hybrid DFT (HSE06) gives the tantalum-oxygen pair (Ta_Zr–O_i) in monoclinic ZrO2 (charge 0, spin 1/2, about C1 symmetry, nucleus: Zr with 8 O at 2.08 to 2.36 Å, 2.11 Å from the atom with the most spin) (remark: this charge is never the stable one; the isotropic part lacks core polarization) a b(⁹¹Zr) (axial hf coupling, A∥ = a + 2b) of 0.39 MHz.

DD-PBE0 on HSE06 geometries gives the lanthanum-tungsten pair (La_Zr–W_Hf) in HfZrO4 (space group No. 7) (polar orthorhombic phase, Hf and Zr in alternate (001) planes, charge 0, spin 1/2, about C1 symmetry, nucleus: Zr with 7 O at 2.03 to 2.26 Å, 3.46 Å from the atom with the most spin) (remark: hardly checked against measurements for such a metal; the isotropic part lacks core polarization) a b(⁹¹Zr) (axial hf coupling, A∥ = a + 2b) of -0.67 MHz.